First-principles data

Crystal & Symmetry & Case & Functional & Remark & Energy of substitution [eV] \\
\hline
GeHf2O8Sn & Cmm2 & lead replacing tin, on 1 of 4 sublattice sites & PET-OMAD-S (machine-learned potential) & - & 2.8 \\
alpha-O4Sr2V & - & gallium replacing vanadium, on 1 of 5 sublattice sites & PBEsol & - & 1.9 \\
Ca2CuPt3 & R-3m & cobalt replacing copper, on 1 of 4 sublattice sites & optB86b-vdW & doubtful: it includes the strain energy of another functional's geometry & 0.5 \\
hafnium vanadate & Pa-3 & zirconium replacing hafnium, on 1 of 4 sublattice sites & PBEsol & - & 0.2 \\
Ge3Si2Sn2 & Cm & gallium replacing tin (site 2 of 4), on 1 of 12 sublattice sites & r2SCAN+D3(BJ) & - & -0.2 \\
GaInLi2Se4 & I-4 & silicon replacing gallium, on 1 of 5 sublattice sites & PET-OMat-S (machine-learned potential) & - & 0.9 \\
CuGa2Zr6 & P31m & germanium replacing gallium, on 1 of 12 sublattice sites & PBEsol & - & -0.8 \\
CsCl-type InRh & Pm-3m & lead replacing rhodium, on 1 of 16 sublattice sites & PET-MAD-S 1.6 (machine-learned potential) & - & 3.0 \\
cubic niobium-three-tin & - & silicon replacing tin, on 1 of 8 sublattice sites & OFR2 & doubtful: it includes the strain energy of another functional's geometry & -0.7 \\
KTaO3 & C2/m & Hf substituting for Ta, 1 in 6 & HSE06 & doubtful: two programs disagree under PBEsol & 1.2 \\
wolframite-type MgWO4 & P2/c & Sb substituting for W, 1 in 4 & PBEsol & - & 5.1 \\
CaSi6Sr9 & C2/m & barium replacing strontium (4-fold site), on 1 of 18 sublattice sites & PET-OMAD-S (machine-learned potential) & - & 0.4 \\
stannite Cu2CdSnSe4 & I-42m & Ni substituting for Cu, 1 in 8 & PBEsol & doubtful & 0.5 \\
lithium monophosphide & P21/c & calcium replacing lithium (9-fold site), on 1 of 32 sublattice sites & PBEsol & - & 0.2 \\
HfS2Se2Ta & P3m1 & tellurium replacing sulfur (next to 3 Hf), on 1 of 8 sublattice sites & rev-vdW-DF2 & doubtful: it includes the strain energy of another functional's geometry & 1.8 \\
triiron aluminide & Fm-3m & calcium replacing iron (next to 4 Al and 4 Fe), on 1 of 24 sublattice sites & PBEsol & - & 3.3 \\